Compound  Case  Theory  Remark  Result
clean Ru(0001)  reaction C2H5S* → C2H5* + S* at a full inhibitor layer of diethyl sulfide (bound by Et2S → C2H5S* + C2H5*; 2.5 per nm²), simulation cell cross-section 1.57 nm²  transition-state theory on optB88-vdW//r2SCAN+rVV10  r2SCAN+rVV10 missed its lab check on layers' densities and losses; the loss may only thin the layer; the product can fall back, so it assumes a further step that takes 1 s; the products may lie far above their lowest places; with estimated vibrations  log10 of the net rate per site in s⁻¹ at 150 °C, for this reaction in the absence of competing ones 4.7; log10 of the net rate per site in s⁻¹ at 250 °C, for this reaction in the absence of competing ones 3.7; log10 of the net rate per site in s⁻¹ at 350 °C, for this reaction in the absence of competing ones 3.1; log10 of the net rate per site in s⁻¹ at 450 °C, for this reaction in the absence of competing ones 2.6
bare Mo(110)  reaction [C5H14NSi]* + Ta(NtBu)(NMe2)3 → NMe2* + [C5H14NSi]Ta(NtBu)(NMe2)2* (Ta(NtBu)(NMe2)3 = (tert-butylimido)tris(dimethylamido)tantalum) at a full inhibitor layer of (dimethylamino)trimethylsilane (bound by SiMe3(NMe2) → SiC5H14N* + ½ H2; 2.0 per nm²), 1.54 nm² cell, gas at 10 Pa  transition-state theory on optB88-vdW//r2SCAN+rVV10  not checked against measurements; an unconfirmed saddle; with estimated vibrations  log10 of the first-order rate constant for reaction of the adsorbed species, in s⁻¹, at 250 °C -11.2
a-SiO2 (4.1 OH/nm²)  reaction O-H* + Hf(NMe2)4 → O-Hf(NMe2)3* + HNMe2 (Hf(NMe2)4 = tetrakis(dimethylamido)hafnium) at a full inhibitor layer of (dimethylamino)dimethyl(octyl)silane (bound by SiMe2(nOct)(NMe2) + H* → SiC10H23* + C2H7N; 2.8 per nm²), less one molecule per cell,, simulation cell cross-section 1.45 nm²  r2SCAN+rVV10  not checked against measurements; one patch of a glass that a learned potential made; the reference layer relaxed to a lower form; the slab has a lower form  TS energy relative to separated reactants -0.22 eV; activation energy Ea referenced to the adsorbed state 0.64 eV; reaction energy before product desorption, relative to the separated reactants -1.38 eV; energy of the separated products relative to the separated reactants -0.87 eV
a-HfO2 (6.7 OH/nm²)  reaction O-H* + SiMe2(nOct)(NMe2) → O-SiMe2(nOct)* + HNMe2 (SiMe2(nOct)(NMe2) = (dimethylamino)dimethyl(octyl)silane), simulation cell cross-section 2.39 nm²  rev-vdW-DF2//r2SCAN+rVV10  r2SCAN+rVV10 missed its lab check on barriers; a lower path may exist; one patch of a glass that a learned potential made  TS energy relative to separated reactants -0.14 eV
clean Cu(111)  reaction Ru(tmm)(CO)3 → Ru(tmm)(CO)2* + CO* (Ru(tmm)(CO)3 = tricarbonyl(trimethylenemethane)ruthenium) at a full inhibitor layer of trichloro(propyl)silane (bound by Si(nPr)Cl3 → SiC3H7Cl2* + Cl*; 2.0 per nm²), less one molecule per cell,, supercell area 1.48 nm², p_gas = 10 Pa  transition-state theory on optB88-vdW//r2SCAN+rVV10  not checked against measurements; a higher saddle may lie on the way; the inhibitors move aside, over an unknown barrier; with estimated vibrations  log10 kr (reverse reaction, kr in s⁻¹) at 250 °C 4.2; log10(forward TOF / s⁻¹) at 250 °C, without the back reaction 0.7
bare TiN(100)  reaction Mo(cht)(CO)3 → C10H7MoO3* + H* (by C-H scission, on the surface's metal atoms; Mo(cht)(CO)3 = tricarbonyl(cycloheptatriene)molybdenum) at a full inhibitor layer of ethanol (bound by EtOH → C2H5O* + ½ H2; 6.7 per nm²), 1.78 nm² cell  rev-vdW-DF2//r2SCAN+rVV10  not checked against measurements; from a constrained structure, not a true saddle; its electronic state is in doubt; other bonds change too  activation energy Ea referenced to the adsorbed state 3.38 eV
clean W(110)  tetrakis(dimethylamido)hafnium adsorbed on a full inhibitor layer of imidazole (bound by imidazole → C3H3N2* + ½ H2; 6.1 per nm²), supercell area 1.48 nm², p_gas = 10 Pa  transition-state theory on rev-vdW-DF2//r2SCAN+rVV10  not checked against measurements; with estimated vibrations  base-10 logarithm of the equilibrium fractional coverage of the intact adsorbate at 250 °C, without reactions -10.5
amorphous MoO3 with 4.1 OH/nm² (model of the native oxide on Mo)  reaction Ru(tmm)(CO)3 → Ru(tmm)(CO)2* + CO (Ru(tmm)(CO)3 = tricarbonyl(trimethylenemethane)ruthenium) at a full inhibitor layer of bis(dimethylamino)dimethylsilane (bound by SiMe2(NMe2)2 + H* → SiC4H12N* + C2H7N; 2.0 per nm²), less one molecule per cell,, simulation cell cross-section 1.46 nm²  r2SCAN+rVV10  not checked against measurements; an unconfirmed saddle; one patch of a glass that a learned potential made  TS energy relative to separated reactants 1.00 eV; activation energy Ea referenced to the adsorbed state 1.86 eV; change in transition-state energy due to the inhibitor (inhibited − uninhibited, most favorable site on each) 0.21 eV
NH2/H-terminated Si(100)-(2×1) (one of each per dimer, all NH2 on the same side of the dimer row)  reaction Ru(tmm)(CO)3 → Ru(tmm)(CO)2* + CO (Ru(tmm)(CO)3 = tricarbonyl(trimethylenemethane)ruthenium) at a full inhibitor layer of butanethiol (bound by BuSH + NH2* → C4H9S* + NH3; 3.4 per nm²), less one molecule per cell,, simulation cell cross-section 1.18 nm²  HSE06-D3(BJ)//r2SCAN+rVV10  not checked against measurements  reaction energy before product desorption, relative to the separated reactants 0.97 eV
bare Ir(111)  reaction HfCp(NMe2)3 → C11H22HfN3* + H* (by C-H scission; HfCp(NMe2)3 = (cyclopentadienyl)tris(dimethylamido)hafnium), 1.02 nm² cell  rev-vdW-DF2//r2SCAN+rVV10  r2SCAN+rVV10 missed its lab check on barriers; crowded by its periodic images  TS energy relative to separated reactants -2.16 eV
β-Si3N4(0001) with 6.0 OH and 6.0 NH per nm², carrying the product of O-H* + MoCp2H2 → O-MoH(C5H5)2* + H2  H2 adsorbed, simulation cell cross-section 1.50 nm²  transition-state theory on HSE06-D3(BJ)//r2SCAN+rVV10  not checked against measurements; the slab has a lower form  log10[k_des,mol (s⁻¹)] at 150 °C 12.5; log10[k_des,mol (s⁻¹)] at 250 °C 12.5; log10[k_des,mol (s⁻¹)] at 350 °C 12.5; log10[k_des,mol (s⁻¹)] at 450 °C 12.5